formula & system & method & remark & energy of molecular adsorption, with negative values meaning bound [eV] \\
\hline
bare Cu(111) surface & bis(cyclopentadienyl)nickel adsorbed on a full inhibitor layer of aniline (bound by aniline → C6H6N* + ½ H2; 5.4 per nm²), less one molecule per cell,, 1.48 nm² cell & optB88-vdW//r2SCAN+rVV10 & not checked against measurements & -0.73 \\
pristine (110) surface of NiAl & MoO2Cl2 adsorbed on a full inhibitor layer of butanethiol (bound by BuSH → C4H9S* + ½ H2; 6.5 per nm²), less one molecule per cell,, 0.92 nm² cell & r2SCAN+rVV10 & not checked against measurements; it binds more strongly between the inhibitors; the adsorbed precursor is ionized, so this holds only at about one per cell; the reference layer relaxed to a lower form & -0.86 \\
bare WC(0001) with W termination & MoO2Cl2 adsorbed, 0.88 nm² cell & r2SCAN+rVV10 & not checked against measurements; a bond of the adsorbed molecule is much longer than in the gas; a lower, reacted state exists; a structure isn't fully relaxed & -4.42 \\
amorphous WO3 with 4.1 OH per nm² (a model of tungsten's native oxide), carrying the product of O-H* + Mo(NMe2)4 → O-Mo(NMe2)3* + HNMe2 & H2 adsorbed, 1.46 nm² cell & r2SCAN+rVV10 & not checked against measurements; one patch of a glass that a learned potential made; the precursor's own reaction is doubtful & -0.09 \\